When a Zn atom (bonded to 4 O; to 5 O without the defect; 3.89 Å from the defect) at an O vacancy (charge +2; the missing O was bonded to 1 In, 1 Ga and 1 Zn; nearest metals Zn at 1.7 Å, In at 2.1 Å, Ga at 2.9 Å, Zn at 3.2 Å and Zn at 3.5 Å) in amorphous InGaZnO4 (cooled at 270 K/ps) is calculated with r²SCAN (remark: such values missed their lab check; a learned potential made the glass; includes a lasting rearrangement of the glass), the C_Q(⁶⁷Zn) is -20.3 MHz and the EFG asymmetry parameter η is 0.84.